When the aqueous cleavage of the Si-O bond of Si(OH)3-OSO2OH (a cluster model of SiO2 in sulfuric acid) by water (3 further explicit waters, in pure water, associative path) is calculated with LC-ωPBE-D3(BJ)/SMD//B3LYP-D4 (remark: this method missed its lab check), the Gibbs energy change ΔG for forming the prereaction complex from the separated reactants at 25 °C is -37.6 kJ/mol, the relative Gibbs energy of TS1 (Si-O formation, 25 °C, separated reactants taken as zero) is -16.7 kJ/mol, the ΔGIM relative to the sum of the isolated reactants (adduct intermediate, T = 25 °C) is -21.4 kJ/mol, the free-energy change from the separated reactants to the second transition state (Si–O bond scission accompanied by hydrogen transfer) at 25 °C is -1.9 kJ/mol and the Gibbs free energy of the product complex relative to the separated reactants at 25 °C is -46.0 kJ/mol.

We ran PBE0-D3(BJ)/SMD//B3LYP-D4 on Si-O scission by H3PO4(aq) in Si(OH)3-OAl(OH)2(H2O) (Al silicate cluster) (3 further explicit waters, etchant at 1 mol/L, associative path) (remark: this method missed its lab check; includes the metal's uptake of water; the metal may hold too few waters; forms with a further bridge, which can be much lower, were left out) and found that its Gibbs energy change ΔG for forming the prereaction complex from the separated reactants at 25 °C is -24.7 kJ/mol, its relative Gibbs free energy of TS1 (Si-O bond forming and 2 H transfers, 25 °C, separated reactants set to zero) is 33.7 kJ/mol, its relative free energy ΔG of the adduct IM1 at 25 °C (separated reactants taken as zero) is 19.2 kJ/mol, its Gibbs energy ΔG of transition state 2 (transfer of hydrogen) relative to the infinitely separated reactants at 25 °C is 31.8 kJ/mol, its relative Gibbs energy of the adduct INT2 (25 °C, separated reactants as zero) is 26.0 kJ/mol and its ΔG of TS3 vs. separated reactants (Si-O bond breaking, 2 H transfers, 25 °C) is 36.1 kJ/mol.

We ran ωB97M-V/SMD//B3LYP-D4 on the aqueous cleavage of the Si-N bond of Si(OSi(OH)3)(OH)2-NHSiH3 (a cluster model of nitride with silica on it) by HF (3 further explicit waters, etchant at 1 mol/L, associative path) (remark: this method missed its lab check) and found that its Gibbs energy change ΔG for forming the prereaction complex from the separated reactants at 25 °C is 21.1 kJ/mol, its relative Gibbs energy of TS1 (Si-F formation, 25 °C, separated reactants taken as zero) is 36.2 kJ/mol, its ΔGIM relative to the sum of the isolated reactants (adduct intermediate, T = 25 °C) is -18.2 kJ/mol, its ΔG(isolated reactants → transition state 2) for cleavage of the Si–N bond at 25 °C is -6.7 kJ/mol and its Gibbs free energy of the product complex relative to the separated reactants at 25 °C is -36.3 kJ/mol.

We ran ωB97M-V/SMD//B3LYP-D4 on water attack facilitated by H3PO4(aq) on the SiN_x model cluster Si(OH)2F-NHSiH3 with rupture of the Si–N bond (3 further explicit waters, etchant at 1 mol/L, associative path) (remark: this method missed its lab check) and found that its Gibbs energy change ΔG for forming the prereaction complex from the separated reactants at 25 °C is 29.4 kJ/mol, its relative Gibbs energy of TS1 (Si-O formation, 25 °C, separated reactants taken as zero) is 36.8 kJ/mol, its relative free energy ΔG of the adduct IM1 at 25 °C (separated reactants taken as zero) is 36.7 kJ/mol, its Gibbs energy ΔG of transition state 2 (transfer of hydrogen) relative to the infinitely separated reactants at 25 °C is 44.4 kJ/mol, its relative Gibbs energy of the adduct INT2 (25 °C, separated reactants as zero) is 38.3 kJ/mol and its free energy of adduct intermediate IM3 with respect to the isolated reactants at 25 °C is 9.3 kJ/mol.